* InGaZnO$_4$ (amorphous), In atom (neighbours O at 2.08, 2.09, 2.14, 2.25, 2.30 and 2.47 Å; nearest metal Zn at 3.19 Å; 5.2 Å from the defect) at an O vacancy (charge +1; the missing O was bonded to 2 In, 1 Ga and 1 Zn; nearest metals Ga at 1.7 Å, In at 2.4 Å, Zn at 2.6 Å, In at 2.8 Å and Zn at 3.2 Å): LAK on r2SCAN geometries (remark: not checked against measurements; a learned potential made the glass; the isotropic part lacks core polarization; this form is never the stable one in HSE06) isotropic part of the ¹¹⁵In hyperfine tensor 49.1 MHz, ¹¹⁵In hyperfine coupling tensor principal component (smallest in magnitude) 47.7 MHz, middle eigenvalue of the In-115 hyperfine matrix (ordered by magnitude) 47.8 MHz, largest-magnitude principal value of the ¹¹⁵In hyperfine tensor 51.8 MHz